DFT results

The reaction Ru(EtCp)* + H2 → RuH* + EtCpH on AlN(0001), with NH2 on three in four of the top Al atoms and NH3 on the rest, carrying the product of N-H* + Ru(EtCp)2 → N-Ru(EtCp)* + EtCpH (1.00 nm² cell, gas at 10 Pa) was studied in transition-state theory on rev-vdW-DF2//r2SCAN+rVV10 (remark: not checked against measurements; a structure isn't fully relaxed; the polar slab has an unscreened field; the precursor's own reaction is doubtful; the reference surface relaxed to a lower form), where its E_a,des of the gaseous product at 250 °C (Arrhenius) equals 2.39 eV and its log10[k_des(product) (s⁻¹)] at 250 °C equals -4.1.

Within optB88-vdW//rev-vdW-DF2, cyclo[CH2CH2CH2CH2CH](ads) → cyclo[CH2CH2CH2CHCH](ads) + H(ads) over Si-terminated Mo3Si (110) (remark: not checked against measurements) is found to have a ΔE_rxn (species adsorbed separately) of 0.77 eV.

the gas-phase reaction Si(CH3)2(N(CH3)2)2 + Si(OH)(NH2)3 → Si(CH3)2(N(CH3)2)(OSi(NH2)3) + HN(CH3)2 (second reactant: a molecular model of a silanol on nitride; surface modeled: silicon nitride) was studied in transition-state theory with Eckart tunneling on r2SCAN-D4//ωB97X-D3(BJ) (remark: not checked against measurements; part of the path wasn't followed, so the barrier may be higher), where its log10 k at 100 °C (high-pressure limit, k in cm³ molecule⁻¹ s⁻¹) equals -25.2, its log10 k at 200 °C (high-pressure limit, k in cm³ molecule⁻¹ s⁻¹) equals -23.6, its log10 k at 300 °C (high-pressure limit, k in cm³ molecule⁻¹ s⁻¹) equals -22.5 and its log10 k at 400 °C (high-pressure limit, k in cm³ molecule⁻¹ s⁻¹) equals -21.7.

Within r2SCAN+rVV10//rev-vdW-DF2, adsorbed CH2CCH2 on Al-terminated RuAl(100) (remark: the same calculation in rev-vdW-DF2 missed its lab check) is found to have an adsorbate binding energy (negative = attractive) of -1.72 eV and a reaction energy of formation from gaseous CH4 and gaseous H2 of 3.48 eV.

Within r2SCAN+rVV10, the reaction O-H* + SiMe2(C2H4CF3)(NMe2) → O-SiMe2(C2H4CF3)* + HNMe2 (SiMe2(C2H4CF3)(NMe2) = (dimethylamino)dimethyl(3,3,3-trifluoropropyl)silane) on amorphous Al2O3 with 7.2 OH per nm² (1.11 nm² cell) (remark: one patch of a glass that a learned potential made; the saddle covers only part of the step; the slab has a lower form) is found to have a d_TS(H–N) of the bond formed in the reaction of 1.04 Å, a d_TS(Si–O) of the bond formed in the reaction of 2.35 Å, a d_TS(O–H) of the bond cleaved in the reaction of 2.30 Å, a d_TS(Si–N) of the bond cleaved in the reaction of 1.89 Å, a lower bound on the saddle-point imaginary frequency of 41 cm-1 and a ZPE correction to E_TS (reference: separated reactants) of 0.19 eV.

The reaction Si-O + HF → Si-F + H-O of one molecule with one Si-O bond in SiO2 with an amorphous structure (a single typical 1.62 Å bond between the attacked Si (bound to 4 O) and the leaving O (bound to 2 Si, bond angle 128°)) was studied in rev-vdW-DF2 on r2SCAN+rVV10 geometries (remark: not checked against measurements; a learned potential made the glass), where its energy of the pre-reaction complex relative to the gas-phase molecule and the bare glass equals -0.27 eV.

an isolated slab with 6 metal-atom layers built from bulk ferroelectric Pca21 HfO2 in the (010) orientation (top and bottom surfaces each with 1 adsorbed H2O per 26 Å² cell, polar direction c) was studied in LDA on r2SCAN+rVV10 geometries (remark: the same calculation in r2SCAN+rVV10 missed its lab check), where its surface energy (mean of both faces, relative to the crystal and free H2O at 0 K) equals 0.72 J m⁻² and its E_ads per H2O on the clean slab (negative if exothermic) equals -2.314 eV.

Within DFT-r2SCAN, a suspended (110)-oriented film, 1.09 nm in thickness, of Ir in Fm-3m, #225 (8 atomic planes, ordered array of 9.5 Cl adatoms per nm² on the upper surface) (remark: magnetic here, unlike the bulk, perhaps spuriously; functionals differ widely on its moments) is found to have a maximum atomic magnetic moment of 0.38 μB, a lowest site magnetic moment (largest moment taken as positive) of -0.02 μB and a net magnetic moment per 9-atom cell (sum of atomic moments) of 0.65 μB.

the reaction W(N(CH3)2)2* + O* → W(CH3NCH2)(N(CH3)2)* + OH* on W(110) was studied in harmonic transition-state theory on optB88-vdW//rev-vdW-DF2 (remark: the same calculation in rev-vdW-DF2 missed its lab check on barriers), where its log10(k_f/s⁻¹) at 200 °C, per site at unit coverages equals -5.8, its log10(k_f/s⁻¹) at 300 °C, per site at unit coverages equals -2.6, its log10(k_f/s⁻¹) at 400 °C, per site at unit coverages equals -0.3 and its log10 of the reverse rate constant in s⁻¹ at 300 °C, per site at unit coverages equals 3.4.

An In atom (bonded to 5 O at 2.07 to 2.19 Å) in a-In–Ga–Zn–O with cation ratio In:Ga:Zn = 1:1:2 (melt-quench model no. 3, without defects) was studied in LAK on r2SCAN geometries (remark: such values missed their lab check, which had only other elements; a learned potential made the glass), where its C_Q(¹¹⁵In) equals 262 MHz.

Within LAK, L12 LaPb3 (at the r2SCAN equilibrium geometry) is found to have a ρ₀λ product (constant mean free path approximation) of 10.6 ×10⁻¹⁶ Ω m².

Within harmonic transition-state theory on optB88-vdW//rev-vdW-DF2, BHCl* → BH* + Cl* on Co(0001) (remark: the same calculation in rev-vdW-DF2 missed its lab check on barriers) is found to have a log10(k_f/s⁻¹) at 200 °C of 7.8, a log10(k_f/s⁻¹) at 300 °C of 8.6, a log10(k_f/s⁻¹) at 400 °C of 9.2 and a log10 of the reverse rate constant in s⁻¹ at 300 °C, per site at unit coverages of 6.2.

An O atom (bonded to 3 In; 3.45 Å from the defect) at an O vacancy (charge 0; the missing O was bonded to 4 In; nearest metals In at 1.9 Å, In at 2.0 Å, In at 2.6 Å, In at 2.6 Å and In at 3.6 Å) in a-In–Ga–Zn–O with cation ratio In:Ga:Zn = 3:1:1 was studied in DFT-r2SCAN (remark: not checked against measurements; a learned potential made the glass; with the core hole its sign may differ), where its ΔE_B(O 1s, initial state) with respect to the pristine-film O average equals -0.20 eV and its initial-state contribution to the O 1s binding energy shift, referenced to the same atom with no defect present equals 0.03 eV.

Within r2SCAN-D4//rev-vdW-DF2, solid In(OtBu)3(C2H7N) (C2H7N has SMILES CNC) (molecular crystal, SG P21/c, 4 f.u./primitive cell, hypothetical packing from the Ga analog, disordered structure modeled as ordered) (remark: the same calculation in rev-vdW-DF2 missed its lab check on differences between like compounds; the real compound may be bridged, and far less volatile) is found to have a magnitude of the static lattice energy (vibrations neglected) of 115.4 kJ/mol, an estimated sublimation enthalpy ΔH_sub at 298 K (static ΔE_sub − 2RT) of 110.4 kJ/mol and a D4 dispersion correction to the static sublimation energy of 66.4 kJ/mol.

Within HSE06 on r2SCAN geometries, an O atom (bonded to 2 In and 2 Ga; 3.09 Å from the defect) at an O vacancy holding one H (charge +1; as H on metal; the missing O was bonded to 3 In and 1 Zn; nearest metals In at 2.1 Å, In at 2.3 Å, In at 2.4 Å, Zn at 2.4 Å and Zn at 3.0 Å) in glassy InGaZnO4 (remark: such values missed their lab check; a learned potential made the glass; the sign means little, as η is near 1) is found to have a C_Q (e²qQ/h) of ¹⁷O of 2.03 MHz.

Within B2GP-PLYP-D3(BJ)//ωB97X-D3(BJ), the gas-phase dissociative ionization e⁻ + Al(CH2tBu)Cl2 → Al(CH2tBu)Cl + Cl⁺ + 2 e⁻ (remark: not checked against measurements) is found to have a thermodynamic energy threshold E_thr at 0 K of 17.91 eV.

Within r2SCAN+rVV10, the etch step (*Si)GeHF2 + HF(g) → *SiH + GeHF3(g) (HF breaking the last Ge-Si back bond) on H-Si(111) surface with each top Si atom singly terminated (in-plane cell area of 1.15 nm²) (remark: its k-points omit Γ, so the gap may be too wide) is found to have an E_LUMO of the reacted slab (E_vac = 0, any gas product removed) of -3.62 eV.

the gas-phase dissociative ionization e⁻ + SiEtCl3 → SiEtCl2⁺ + Cl + 2 e⁻ was studied in B2GP-PLYP-D3(BJ)//ωB97X-D3(BJ) (remark: not checked against measurements), where its thermodynamic energy threshold E_thr at 0 K equals 11.85 eV.

Within rev-vdW-DF2 on r2SCAN+rVV10 geometries, the reaction Si-H + HBr → Si-Br + H2 of one molecule with one Si-H bond in hydrogenated amorphous silicon carbonitride (a-SiCN:H, 39 at.% H, Si36N22C28H54 cell) (attack at Si bearing 1 H, 2 N and 1 C, leaving H attached to 1 Si, at one 1.5 Å bond selected for a low-energy TS) (remark: barely checked against measurements; the glass is a bond-switching model; probably about 0.2 eV too low, to judge by coupled cluster on molecules) is found to have a TS energy (relative to the isolated molecule and bare glass) of 0.43 eV and an energy barrier relative to the most stable pre-reaction complex at the bond of 0.97 eV.

Within CCSD(T)//ωB97X-D3(BJ), gaseous Ca(OH)2 (name: dihydroxocalcium) (remark: not checked against measurements) is found to have an ionization energy without geometry relaxation of 9.99 eV, an ionization energy (adiabatic) of 9.13 eV, an EA (adiabatic) of 0.32 eV and a VDE of the anion of 0.51 eV.

the homogeneous gas-phase silylation step Si(OCH3)4 + Si2H6 → CH3OSi(OCH3)(SiH3)OCH3 + SiH3OCH3 was studied in ωB97X-D3(BJ), where its ΔS‡(298 K, 1 bar) relative to separated reactants on the singlet surface equals -193.6 J/(mol K) and its ZPE correction to the singlet barrier height measured from the isolated reactants equals 11.1 kJ/mol.

the gas-phase dissociative electron attachment e⁻ + Ni(MeCp)2 → Ni(MeCp)⁻ + MeCp was studied in B2GP-PLYP-D3(BJ)//ωB97X-D3(BJ) (remark: not checked against measurements; a ground state's spin is unsure), where its thermodynamic energy threshold E_thr at 0 K equals 2.35 eV.

MoO2Cl2 adsorbed on a full inhibitor layer of aniline (bound by aniline + OH* → C6H6N* + H2O; 2.7 per nm²) on amorphous MoO3 with 4.1 OH per nm² (a model of molybdenum's native oxide) (1.46 nm² cell, gas at 10 Pa) was studied in transition-state theory on r2SCAN+rVV10 (remark: not checked against measurements; one patch of a glass that a learned potential made; with estimated vibrations), where its log10 θ_eq of the intact molecule at 400 °C, neglecting reactions equals -7.9.

Within transition-state theory on HSE06-D3(BJ)//r2SCAN+rVV10, tricarbonyl(cycloheptatriene)molybdenum adsorbed on OH-terminated amorphous TiO2 (4.1 OH nm⁻²) (1.46 nm² periodic slab, gas held at 10 Pa) (remark: not checked against measurements; one patch of a glass that a learned potential made) is found to have a log10 θ_eq of the intact molecule at 250 °C, neglecting reactions of -3.3.

the gas-phase reaction SeCl2 + H2O → SeCl(OH) + HCl was studied in ωB97M(2)//PBE0-D3(BJ) (remark: not checked against measurements), where its ΔrH(298 K) equals 30.8 kJ/mol.

Within r2SCAN+rVV10, an antipolar Pbca ZrO2 (100) slab in vacuum (4 cation layers) (bare slab, Miller indices for a 10.1 × 5.3 × 5.1 Å cell) (remark: the same calculation in HSE06 missed its lab check; the k-mesh can miss a band edge) is found to have an ionization energy from the bulk VBM averaged over both surfaces of 7.75 eV.

the gas-phase reaction MoOF2 → MoOF + F was studied in rev-vdW-DF2//PBE0-D3(BJ), where its heat of reaction, ΔH, at 298 K equals 575.0 kJ/mol.

Within PBE0-D3(BJ)//ωB97X-D3(BJ), the gas-phase dissociation HfCl(OMe)3 → Hf(OMe)3 + Cl (remark: not checked against measurements) is found to have an energy required to break the bond at T = 0 K of 5.34 eV.

Within DFT-PBEsol, an α-In2Se3-structured Ga2S3 single layer (under -2% biaxial strain, homogeneous polarization switching with fixed lattice constants) (remark: not checked against measurements) is found to have a switching barrier of 99.86 meV per 5-atom cell.

PH3 adsorbed on the clean Ni(111) surface (coverage 1.20 per nm², reacted: split into PH (on Ni) and 2 × H (on Ni), 2 P-H bonds opened) was studied in rev-vdW-DF2 (remark: the same calculation in r2SCAN+rVV10 missed its lab check; other products may be lower), where its reactive adsorption energy E_ads vs. gas-phase adsorbate (more negative = stronger binding) equals -2.59 eV.

the Ti-terminated rock-salt TiN(111) / MnP-type NiSi(010) junction (stacking from bottom to top, 15:4 coincidence cell, strain ≤ 3%, close-packed rows rotated by 6° from one crystal to the next) was studied in r2SCAN + Landauer transport (remark: this method missed its lab check on sharp joins of pure metals; an idealized interface), where its areal resistance equals 2.14 fΩ m², its average reflection probability for electrons incident from the lower TiN equals 77.4 %, its R̄ for electrons incident from the upper NiSi equals 48.9 % and its Landauer G/A equals 0.2955 ×10¹⁵ S/m².

the gas-phase dissociation Ni(allyl)2⁻ → Ni(allyl) + allyl⁻ was studied in ωB97M-V//ωB97X-D3(BJ) (remark: not checked against measurements), where its dissociation energy D_0 equals 2.82 eV.